{"formula": "tetragonal TaZrN", "sg": "#129", "xc": "DFT-r2SCAN", "formation energy per atom [eV per atom]": -1.30}
{"formula": "trigonal W3Co2PbBa6O18", "sg": "#164", "xc": "DFT-r2SCAN", "overpotential for water oxidation to O₂ [V]": 0.83, "reaction Gibbs energy ΔG of the OH-to-O step [eV]": 1.11, "free energy of adsorption ΔG_ads of OH [eV]": 0.08, "absolute deviation of ΔG_O − ΔG_OH from 1.6 eV [eV]": 0.49}
{"formula": "xieite (Cr2FeO4)", "xc": "r2SCAN+U", "G-modulus [GPa]": 91, "Young's modulus E [GPa]": 239, "experiment": "Cr2FeO4 (chromite, spinel, Fd-3m): shear modulus = 104.9 GPa (single crystal, 298 K)"}
{"formula": "Li2Sn3Br8", "sg": "P-1", "xc": "HSEsol", "formation energy per atom [eV per atom]": -1.05}